First-principles data

| Formula | Symmetry | Functional | Result |
|---|---|---|---|
| orthorhombic barium dichloride | Pnma | DFT (PBEsol) | highest phonon frequency at q = 0 for the cell used in the calculation 204.5 cm⁻¹ |
| B1 aluminium nitride | - | DFT-LDA | highest phonon frequency at q = 0 for the cell used in the calculation 731.1 cm⁻¹ |
| In4 N1 P3 | P-43m | PET-OMAD-S (machine-learned potential) | highest phonon frequency at q = 0 for the cell used in the calculation 437.0 cm⁻¹; alloy formation enthalpy from the F-43m parent compounds InP and InN 83.66 meV per atom |
| Cl5 I1 K2 Re1 | I4mm | SevenNet-0 (machine-learned potential) | highest phonon frequency at q = 0 for the cell used in the calculation 309.5 cm⁻¹ |